Simulation summary

ZrNbBi [I4/mmm] by r2SCAN meta-GGA → formation energy from the elements -0.28 eV per atom
NbAuAl [P6$_3$/mmc] by r2SCAN meta-GGA → formation energy from the elements -0.33 eV per atom
Sc$_4$PdAu$_3$Ag$_4$ [Imm2] by r2SCAN meta-GGA → formation energy from the elements -0.63 eV per atom
CaLaAuGa [F-43m] by DFT-LDA → formation energy from the elements -0.66 eV per atom
SbAl$_3$P$_4$ [P3m1] by PET-OMat-S (machine-learned potential) → formation energy from the elements -0.32 eV per atom
MoCr$_7$ [I4/mmm] by r2SCAN+rVV10 (remark: doubtful: a missing or small moment may come from starting with too little spin, or none) → formation energy from the elements 0.26 eV per atom
RbAgBr2 [P4/nmm] by r2SCAN meta-GGA → formation energy from the elements -1.30 eV per atom
BaRuP [P4/nmm] by DFT-LDA (remark: doubtful: it includes the strain energy of another functional's geometry) → formation energy from the elements -0.88 eV per atom